Simulation summary

ωB97X-D3(BJ) predicts that gas-phase HBr activation by CuCl through oxidative addition to yield CuHBrCl (remark: a species has a lower, rearranged form; a species is a high-lying triplet, not what would really form) has a 298 K reaction entropy at 1 bar of -105.8 J/(mol K) and a zero-point vibrational energy contribution to the heat of reaction of 2.2 kJ/mol.
r²SCAN gives a Ga atom (bonded to 4 O; 3.01 Å from the defect) at an O vacancy holding one H (charge +1; as H on metal; the missing O was bonded to 3 Ga; nearest metals Ga at 1.7 Å, Ga at 2.1 Å, Ga at 2.3 Å, Ga at 3.3 Å and Ga at 3.3 Å) in Ga2O3 with an amorphous structure (remark: such values missed their lab check; a learned potential made the glass) a ⁷¹Ga NMR quadrupolar coupling parameter C_Q of -14.9 MHz and an asymmetry parameter η of the electric field gradient tensor of 0.72.
rev-vdW-DF2 gives CH3OH* to CH3* + OH* conversion on an acac-precovered Ir(211) surface (1.6 acac per nm²) (1.82 nm² cell, acac: acetylacetonate) (remark: this method missed its lab check on clean surfaces' barriers; the layer has a lower arrangement that the search missed; the barrier may be too high, as the path starts above the reactants' lowest state; the search may have missed a lower arrangement of the layer) an activation energy from the adsorbed reactant of 1.79 eV, an activation energy of the reverse reaction from the separately adsorbed products of 2.58 eV and a transition-state level on the energy profile, with the gas-phase reactant as zero of 0.70 eV.
HSE06-D3(BJ)//r2SCAN+rVV10 gives the etch step (*Si)(*SiH)2SiF + H2O2(g) → (*Si)(*SiH)SiF(OH) + *SiH(OH) (H2O2 breaking the Si-Si chain bond) on Si(110), with one H on each top Si atom (1.25 nm² cell) (remark: not checked against measurements) a binding energy of the reactant to the surface (negative if bound) of -0.24 eV and a reaction energy ΔEr (product relative to isolated reactants) of -4.08 eV.
GGA-PBEsol gives the band of the In-O stretch of OH bonded to Al and In (mixed with the bend of OH bonded to Al and In; the higher in wavenumber of 2 such; one mode per cell) at the reacting site before the step O-H* + O-AlMe2* → (O)2AlMe* + CH4 (earlier: AlMe3 monomer binds at O-H and loses Me as CH4) on a-InGaZnO4 with 6.9 surface OH sites per nm² (1.2 nm² cell) (remark: one small patch, and a learned potential made the glass) a mean length of the bonds involved in the stretch of 2.179 Å.
r2SCAN+rVV10 gives the reaction Ga-O-H* + Ti(OMe)4 → Ga-O-Ti(OMe)3* + MeOH (next cycle's ligand exchange; following O-H* + GaMe3 → O-GaMe2* + CH4 and then O-GaMe2* + H2O → O-GaMe(OH)* + CH4 and then O-GaMe(OH)* + H2O → O-Ga(OH)2* + CH4; the grafted Ga is bonded to one O and one OH of the surface) on α-cristobalite SiO2(101) slab with 4.9 single Si–OH groups per square nanometer of surface (1.63 nm² cell) (remark: the reference surface relaxed to a lower form; the starting fragment isn't quite the equation's) a pre-reaction HOMO level of the slab relative to E_vac of -7.74 eV, an E_LUMO of the slab vs. vacuum (before the step) of -1.66 eV and an outward dipole change Δμ per cell (TS − initial surface) of 0.06 e Å.
r²SCAN gives a Ga atom (bonded to 5 O at 1.89 to 1.99 Å) in amorphous Ga-Zn oxide (Ga:Zn = 5:1) (defect-free, quenched sample 4) (remark: such values missed their lab check; a learned potential made the glass) a ⁷¹Ga NMR quadrupolar coupling parameter C_Q of 8.6 MHz and an asymmetry parameter η of the electric field gradient tensor of 0.65.
CCSD(T)//ωB97X-D3(BJ) gives gaseous Ga(MeCp)Me (name: methyl(methylcyclopentadienyl)gallium) (remark: not checked against measurements) a vertical ionisation energy (VIE) of 6.67 eV, an adiabatic ionization energy of 5.25 eV, an electron affinity at the fixed neutral geometry of 0.85 eV, an adiabatic electron affinity including structural rearrangement of the anion of 1.65 eV and a VDE of the rearranged anion of 2.40 eV.